Formula	Symmetry	Method	Bulk modulus [GPa]
hexagonal Hf-Cu-Al compound HfCu<sub>2</sub>Al	P6<sub>3</sub>/mmc, No. 194	PET-OMat-S (machine-learned potential)	130
orthorhombic ordered CdS<sub>0.4</sub>Te<sub>0.6</sub>	Imm2, No. 44	Stillinger-Weber (force field)	49
tetragonal ordered Zr<sub>0.2</sub>Ti<sub>0.8</sub>Fe	P4/mmm, No. 123	MACE-MPA-0 (machine-learned potential)	172
tetragonal Mo-Rh-Ni compound Mo<sub>2</sub>RhNi	I4/mmm, No. 139	MACE-MPA-0 (machine-learned potential)	252
triclinic Sn<sub>3</sub>Zn<sub>3</sub>Ta<sub>2</sub>ZrMg<sub>3</sub>	P-1, No. 2	DFT-PBEsol	97
tetragonal lanthanum lead germanide (La<sub>2</sub>PbGe<sub>2</sub>)	P4/mbm, No. 127	PET-MAD-S 1.6 (machine-learned potential)	55
hexagonal Zr-Ni-Cu-Al compound Zr<sub>3</sub>NiCu<sub>2</sub>Al<sub>3</sub>	P-62m, No. 189	EAM (force field)	119
rhombohedral scandium indium chromium oxide (ScIn<sub>2</sub>CrO<sub>6</sub>)	R3, No. 146	DFT-r2SCAN	189
tetragonal Ti-Ni-Ag compound TiNiAg	I4mm, No. 107	MACE-MPA-0 (machine-learned potential)	127
rhombohedral Ir-Ni compound Ir<sub>4</sub>Ni	R-3m, No. 166	DFT-PBEsol	353
hexagonal KHBr<sub>2</sub>	P6<sub>3</sub>/mmc, No. 194	DFT-PBEsol	10
tetragonal Mn-Fe-Al compound MnFeAl<sub>4</sub>	P4/mmm, No. 123	SevenNet-l3i5 (machine-learned potential)	144
Hf4Zr3Ti	Pmn21	DFT-PBEsol	108
orthorhombic Ag-Cu-Pd compound Ag<sub>4</sub>CuPd<sub>5</sub>	Amm2, No. 38	EAM (force field)	146
orthorhombic Ti<sub>2</sub>Hf<sub>3</sub>C<sub>2</sub>N<sub>3</sub>	Imm2, No. 44	PET-OMat-S (machine-learned potential)	244
tetragonal V-W-Cr compound V<sub>5</sub>W<sub>4</sub>Cr	P4/mmm, No. 123	PET-OMat-S (machine-learned potential)	230